First-principles data

| Crystal | Symmetry | Case | Functional | Remark | Result |
|---|---|---|---|---|---|
| NH2NH on Mo(321) with 5.4 preadsorbed I atoms per nm² | - | surface cell area 1.11 nm² | r2SCAN+rVV10//rev-vdW-DF2 | the same calculation in rev-vdW-DF2 missed its lab check on clean surfaces; the layer rearranges into a higher form than its reference, and a lower one may exist | formation energy (against NH3(g) and H2(g)) 0.63 eV; change in adsorption energy from the clean surface (positive if weaker) 0.98 eV |
| bixbyite In2O3 | Ia-3 | Al on In's site next to Mo on In's site, in its lowest form at each charge | HSE06 | the supercell may bias an open shell's anisotropy; a charge isn't stable at this strain; not checked against measurements | transition level above the valence band top at +2% biaxial strain in the (001) plane in the most favourable orientation (+2/+1) 2.538 eV |
| zinc-blende gallium(III) phosphide | - | K incorporated on the Ga sublattice (K_Ga), Δμ_i = 0 for all elements, relative to the elemental phases | rev-vdW-DF2 with HSE06 band edges | not converged with the cell's size; not checked against measurements | formation energy with Fermi level in mid gap 3.42 eV; most stable charge with Fermi level in mid gap -1 e |
| zinc-blende SiGe | No. 216 | Co incorporated on the Si sublattice (Co_Si), an ordered alloy, charge -2, spin 3/2, about Td symmetry, nucleus: Si with 4 Ge at 2.39 to 2.41 Å, 3.92 Å from the atom with the most spin, mean of 12 alike | PBEsol on HSE06 geometries | rough, as it's sensitive to the k-mesh; the isotropic part lacks core polarization | isotropic ²⁹Si hyperfine coupling a -5.15 MHz; axial ²⁹Si hyperfine coupling b (A∥ = a + 2b) -0.79 MHz |
| P21/c-phase ZrO2 with 12.5% of cation sites Y, 6.25% of cation sites Ge and 3.12% of O sites vacant to compensate charge | - | unstressed, disorder represented by a single Zr26Y4Ge2O62 quasirandom cell | r2SCAN | not checked against measurements; the polar phase is strongly distorted | energy relative to the polar Pca21 phase -10.5 meV per formula unit |
| β-Si3N4(0001) with 6.0 NH2 and 6.0 NH per nm² | - | O atom (in C6H14O3V; bonded to C and V; accepting an H bond from N; one of 2 alike) of the adsorbed product of the step N-H* + VO(OiPr)3 → N-VO(OiPr)2* + iPrOH, coverage 0.67 per nm² | r2SCAN ΔSCF on r2SCAN+rVV10 geometries | not checked against measurements; the product may have lower forms | core-level O 1s binding-energy shift (relative to O bonded to C and V in gaseous VO(OiPr)3) -1.27 eV; initial-state part of the O 1s shift (relative to O bonded to C and V in gaseous VO(OiPr)3) -0.36 eV; final-state (screening) part of the O 1s shift (relative to O bonded to C and V in gaseous VO(OiPr)3) -0.91 eV |
| reaction Co(iPr-dad)2* → Co(CH3CH(CH3)NCHCNCH(CH3)CH3)(iPr-dad)* + H* on Si-terminated CoSi2(111) precovered with 6.1 H per nm² | - | 1.49 nm² cell, iPr-dad: 1,4-diisopropyl-1,4-diazabutadiene | harmonic transition-state theory on optB88-vdW//rev-vdW-DF2 | the same calculation in rev-vdW-DF2 missed its lab check on clean surfaces' barriers; may be too fast, as any rise to the separated fragments isn't counted | log10 of the forward rate constant in s⁻¹ (200 °C) 0.4; log10 of the forward rate constant in s⁻¹ (300 °C) 2.6; log10 of the forward rate constant in s⁻¹ (400 °C) 4.1 |
| hydroxylated rutile SnO2(110) (OH_t 4.7 nm⁻², OH_br 4.7 nm⁻²) | - | Si atom (in SiH3; bonded to 3 H, and to O of the surface) of the adsorbed product of the step O-H* + SiH3(NiPr2) → O-SiH3* + HNiPr2, surface coverage 0.78 nm⁻² | PBEsol ΔSCF on r2SCAN+rVV10 geometries | its lab check passed, but had no case like this; the product may have lower forms | core-level Si 2p3/2 binding energy (from the vacuum level of the adsorbate-free surface, calibrated to one measured line) 105.95 eV |
| bare Ru(0001) surface | - | band of the C-C stretch of CH bonded to two C and Ru (mixed with the bend of CH bonded to two C and two Ru; the 4th highest in wavenumber of 4 such; one mode per cell) at the reacting site after the step RuCp2 → C10H9Ru* + H* (RuCp2 dissociates at a C-H bond of a ring), cell area 1.0 nm² | rev-vdW-DF2 | not checked against measurements; the product may have lower forms | infrared intensity (per cell, field normal to the surface) 1.0 km/mol |
| amorphous GaZnO_x (Ga/Zn = 1/1) | - | O atom (bonded to 1 Ga and 2 Zn; 3.21 Å from the defect) at interstitial H (charge -1; as a hydroxyl; nearest metals Zn at 2.6 Å, Ga at 2.6 Å, Zn at 2.7 Å, Zn at 2.8 Å and Ga at 2.9 Å) | LAK on r2SCAN geometries | such values missed their lab check; a learned potential made the glass; metals trap two of the electrons; the sign means little, as η is near 1 | quadrupole coupling C_Q of ¹⁷O -3.53 MHz |
| polar orthorhombic (Pca21) Hf0.5Zr0.5O2 with La on 6.25% of the cation sites and Cl on 3.12% of the anion sites | - | stress-free, one quasi-random Hf15Zr15La2O62Cl2 cell, single domain, axis 1 the long one and 3 along the polarization as counted from fluorite | r2SCAN+rVV10 | not checked against measurements | elastic constant C44 78 GPa; elastic constant C55 87 GPa; elastic constant C66 119 GPa |
| wurtzite zinc(II) oxide | No. 186 | N incorporated on the O sublattice (N_O), orientation-averaged, defect charge +1, spin moment 2 μ_B, concentration 1·10²⁰ cm⁻³, neglecting scattering by free electrons and holes | r2SCAN + T-matrix and Boltzmann transport | this method missed its lab check on dopants that give free carriers; the defect's scattering is probably a little low; leaves out scattering by the defect's spin or reorientation; sensitive to a small gap between the defect's levels | lattice thermal conductivity at 300 K (free paths limited by boundaries to 20 nm) 9.65 W/(m K); lattice thermal conductivity at 300 K (free paths limited by boundaries to 100 nm) 17.3 W/(m K); lattice thermal conductivity at 300 K (free paths limited by boundaries to 1000 nm) 25.9 W/(m K) |
| SiH-elimination step cyclo[C(CH3)(SiH)CHCHCHCH]* → (MeCp)* + SiH* on an Si-terminated HfSi(210) slab (cell axes ordered b < c < a) | - | - | harmonic transition-state theory on optB88-vdW//rev-vdW-DF2 | the same calculation in rev-vdW-DF2 missed its lab check on barriers | log10 of the forward rate constant in s⁻¹ (200 °C) 7.8; log10 of the forward rate constant in s⁻¹ (300 °C) 8.8; log10 of the forward rate constant in s⁻¹ (400 °C) 9.4; log10 of the backward rate constant in s⁻¹ (300 °C, per site at unit coverages) 3.6 |
| aqueous-phase reaction in which peroxyacetic acid oxidizes the Si–H bond of the silicon model cluster SiH(SiH3)(OH)–H | - | 3 extra explicit H2O, [etchant] = 1 M, multistep oxidation pathway | ωB97M-V/C-PCM//B3LYP-D4 | this method missed its lab check | Gibbs energy of the reactant complex relative to the separated reactants (25 °C) 25.5 kJ/mol; Gibbs energy of the first intermediate relative to the separated reactants (adduct, 25 °C) 81.2 kJ/mol; Gibbs energy of the second transition state relative to the separated reactants (2 H transfers, 25 °C) 87.8 kJ/mol; Gibbs energy of the second intermediate relative to the separated reactants (adduct, 25 °C) 29.1 kJ/mol; Gibbs energy of the third transition state relative to the separated reactants (H-O forms, Si-H breaks, O-O breaks and 3 H transfers, 25 °C) 106.0 kJ/mol; Gibbs energy of the product complex relative to the separated reactants (25 °C) -423.3 kJ/mol |
| δ-Ni2Si(100) slab in which one Si atom 0.6 Å below the Ni-terminated surface is replaced by Nb | - | indexed with b < a < c | rev-vdW-DF2 | - | height of Nb above the clean surface's top atoms -1.04 Å; displacement of Nb from the lattice site 0.45 Å; distance from Nb to the nearest Ni 2.41 Å; Bader charge of Nb 1.07 e; largest displacement of a host atom 0.19 Å |
| a 4-atom Ti cluster on bare rutile TiO2(110) | - | unreacted with the surface | r2SCAN+rVV10 | this method missed its lab check; a larger cell may hold a lower, longer shape; rests on an intact structure that is metastable against reacting with the surface; its magnetic state differs between methods; depends on the slab's thickness | energy of the heaped or upright form less the flat-lying form 2.12 eV |
| dissociation of gaseous TiCl3(O2CH) into TiCl3 and O2CH | - | - | CCSD(T)//ωB97X-D3(BJ) | not checked against measurements; some of this molecule's thresholds have a large triples correction | bond dissociation energy at 0 K 4.32 eV |
| the reaction PtF6(g) + 3 SiH(CH3)3(g) → Pt(s) + 3 SiF(CH3)3(g) + 3 HF(g) | - | - | rev-vdW-DF2 | this method missed its lab check, putting depositions too far uphill | electronic reaction energy -12.74 eV; reaction free energy with each gas at 1 bar (200 °C) -13.86 eV; reaction free energy with each gas at 1 bar (300 °C) -14.12 eV; reaction free energy with each gas at 1 bar (400 °C) -14.39 eV |
| TiCl3(CH3C(NCH3)2) + e⁻ → TiCl3⁺ + CH3C(NCH3)2 + 2 e⁻, gas phase | - | Me-amd: N,N'-dimethylacetamidinato | ωB97M-V//ωB97X-D3(BJ) | not checked against measurements | thermochemical threshold energy at 0 K 12.53 eV |
| otherwise hydrogen-terminated Si(110) surface | - | gain peak (mostly the Si-H stretch of SiH bonded to three Si; the higher in wavenumber of 2 such) in the infrared difference spectrum (after less before, reacting groups only, field normal to the surface, 20 cm-1 line width) of the step SiCl4(g) → SiCl3* + Cl* (at two bonded surface atoms (bare Si and bare Si)), cell area 1.3 nm² | r2SCAN+rVV10 | the product may have lower forms | harmonic wavenumber 2214 cm-1 |
| monoclinic hafnium dioxide | - | Sc–La defect pair (Sc_Hf–La_Hf), charge -1, spin 1/2, about C1 symmetry, nucleus: O with 3 Hf at 2.04 to 2.13 Å, 4.88 Å from the atom with the most spin | HSE06 | this charge is never the stable one | principal ¹⁷O hyperfine value (smallest in size) -0.32 MHz; principal ¹⁷O hyperfine value (middle in size) -0.42 MHz; principal ¹⁷O hyperfine value (largest in size) -8.88 MHz; core-polarization part of the isotropic ¹⁷O hyperfine coupling 2.21 MHz |
| hydroxylated α-Al2O3(0001) with 15.3 bridging OH/nm² | - | reaction O-H* + Co(iPr-amd)2 → O-Co(iPr-amd)* + HiPr-amd (first ligand exchange; iPr-amd = N,N'-diisopropylacetamidinato), 1.37 nm² surface cell | r2SCAN+rVV10 | this method missed its lab check on barriers; crowded by its periodic images | activation barrier (from the adsorbed state) 0.44 eV; transition-state energy (relative to the separated reactants) -0.81 eV; reverse barrier (from the adsorbed products) 0.34 eV |
| gas-phase dissociative ionization e⁻ + LaH(tBu)2 → LaH(tBu)⁺ (rearranged) + tBu + 2 e⁻ | - | - | PBE0-D3(BJ)//ωB97X-D3(BJ) | not checked against measurements | thermochemical threshold energy at 0 K 7.12 eV |
| amorphous InGaZnO4 with 6.9 OH/nm² | - | band of the bend of OH bonded to two Zn (the lower in wavenumber of 2 such; one mode per cell) at the reacting site before the step O-H* + O-SiH3* → (O)2SiH2* + H2 (earlier: SiH3(NiPr2) binds at O-H and loses NiPr2 as HNiPr2), cell area 1.2 nm² | rev-vdW-DF2 | not checked against measurements; one small patch, and a learned potential made the glass; less sure, as it couples to atoms that were held | infrared intensity (per cell, field normal to the surface) 4.2 km/mol |